alpha-quartz SiO2 (space group P3221), Al on Si's site next to interstitial H, charge 0, C1 symmetry, local vibrational mode: the only one, mainly a stretch of O-H / PBEsol at r2SCAN's lattice / harm. freq.: 3315 cm^-1
hexagonal La2O3 (space group P-3m1), Zr on La's site next to interstitial O, charge -1, C3 but nearly C3v symmetry, local vibrational mode: the highest of 2, an asymmetric Zr-O-O stretch / DFT-r2SCAN (remark: its lab check passed, but had no case like this) / harm. freq.: 742 cm^-1 / harmonic vibrational frequency with ¹⁸O substituted for ¹⁶O at the defect O atom: 715 cm^-1 / harmonic LVM frequency (¹⁸O instead of ¹⁶O on one atom 2.43 Å away from the defect oxygen): 737 cm^-1
clean GaN(0001)-2×2 with Ga adatoms, band of the O-H stretch of OH bonded to Ga (one mode per cell) at the reacting site after the step H2O(g) → OH* + H* (at an adatom and the nearest rest atom (bare Ga and bare Ga)), A_cell = 1.0 nm² / DFT-PBEsol (remark: the product may have lower forms) / harm. freq.: 3626 cm^-1
o-HfO₂ (space group No. 29), Hᵢ-Oᵢ associate, charge +1, at a 3-fold site of O, C1 symmetry, local vibrational mode: the 3rd highest of 4, a bend or wag of H across its bond to O / RPBE at r2SCAN's lattice (remark: the structure may be metastable in r2SCAN) / harm. freq.: 941 cm^-1
otherwise hydrogen-saturated 2×1 silicon (001) surface, band of the bend of SiH bonded to three Si (2 modes per cell) at the reacting site after the step Si2H6(g) → Si2H5* + H* (at the two atoms of one dimer (bare Si and bare Si)), A_cell = 2.4 nm² / DFT-PBEsol (remark: the product may have lower forms) / intensity-weighted ⟨ν̃_harm⟩: 586 cm^-1
gaseous BO(OH)⁺, doublet, cation of: hydroxooxoboron / ωB97X-D3(BJ) / harmonic vibrational frequency of mode 1 of 6 (ascending order): 392 cm^-1 / harmonic vibrational frequency of mode 2 of 6 (ascending order): 408 cm^-1 / harmonic vibrational frequency of mode 3 of 6 (ascending order): 591 cm^-1 / harmonic vibrational frequency of mode 4 of 6 (ascending order): 1012 cm^-1 / harmonic vibrational frequency of mode 5 of 6 (ascending order): 1955 cm^-1 / harmonic vibrational frequency of mode 6 of 6 (ascending order): 3734 cm^-1
fluorinated α-Al2O3(0001), with 15.3 bridging F per nm², band of the Al-F stretch of F bonded to two Al (mixed with the skeletal bend at Al bonded to three F and three O; motion of the slab's own bonds; 20 modes per cell), A_cell = 1.4 nm² / r2SCAN+rVV10 (remark: such values missed their lab check in r2SCAN+rVV10) / intensity-weighted ⟨ν̃_harm⟩: 651 cm^-1
Ge(100)-(2×1), with one H on each dimer atom, band of the rock of CH3 bonded to N (the highest in wavenumber of 3 such; one mode per cell) at the reacting site after the step Ge-H* + SiMe3(NMe2) → Ge-NMe2* + SiHMe3, 1.3 nm² cell / rev-vdW-DF2 (remark: the product may have lower forms) / harm. freq.: 1214 cm^-1
clean Ru(0001) surface, band of the bend of CH bonded to two C and Ru (mixed with the C-C stretch of CH bonded to two C and Ru; the 2nd highest in wavenumber of 7 such; one mode per cell) at the reacting site after the step aniline → NHPh* + H* (aniline dissociates at a bond to H), A_cell = 1.0 nm² / DFT-PBEsol (remark: such values missed their lab check in r2SCAN+rVV10; the product may have lower forms) / harm. freq.: 1318 cm^-1
4H-SiC (space group P63mc), C on Si's site next to interstitial H, 4H polytype, charge 0, Cs symmetry, local vibrational mode: the highest of 5, mainly a stretch of C-H / RPBE at r2SCAN's lattice (remark: rough, as the stretch pulls hard on its neighbours) / harm. freq.: 2743 cm^-1
H-passivated Si₀.₅Ge₀.₅(100)-2×1 surface with one H atom per dimer atom, band of the Ge-H stretch of GeH bonded to Ge and two Si (one mode per cell) at the reacting site after the step Si-H* + MoO2Cl2 → Si-MoO2Cl* + HCl, A_cell = 1.2 nm² / DFT-PBEsol (remark: one random arrangement of the alloy; the product may have lower forms) / harm. freq.: 2026 cm^-1
β-Si₃N₄ (space group No. 176), C_Si-Hf_Si associate, charge +1, C1 symmetry, local vibrational mode: the 2nd highest of 3 / HSE06 at r2SCAN's lattice / harm. freq.: 1317 cm^-1